DFT results

free-standing (111) slab of polar orthorhombic (Pca21) HfO2 with 2 cation layers, polar axis along c, 1×2 cell, 1 O²⁻ moved from the negative to the positive face per 90 Å² cell, face polarity as cut
functional: r2SCAN+rVV10
remark: not checked against measurements; the film left that phase as it relaxed, and what it became depends on the search
relative change in interlayer spacing from the bulk value for cation layers 1 and 2 (layer 1 at the positive face of the polarisation): 0.7 %